rhombohedral BaPd₂Zn intermetallic (space group R3̄m) | r²SCAN | reflectance (450 nm): 40 % | reflectance (550 nm): 44 % | reflectance (633 nm): 47 % | reflectance (650 nm): 47 %
tetragonal WPdPt₂ intermetallic (space group P4/mmm) | r²SCAN | reflectance (450 nm): 64 % | reflectance (550 nm): 64 % | reflectance (633 nm): 62 % | reflectance (650 nm): 62 %
tetragonal SmCo₉Si₄ (samarium cobalt silicide) (space group I4/mcm) | r²SCAN | reflectance (450 nm): 50 % | reflectance (550 nm): 53 % | reflectance (633 nm): 57 % | reflectance (650 nm): 57 %
orthorhombic Ca₄AgAu₃ intermetallic (space group Pmm2) | r²SCAN | reflectance (450 nm): 51 % | reflectance (550 nm): 51 % | reflectance (633 nm): 59 % | reflectance (650 nm): 61 %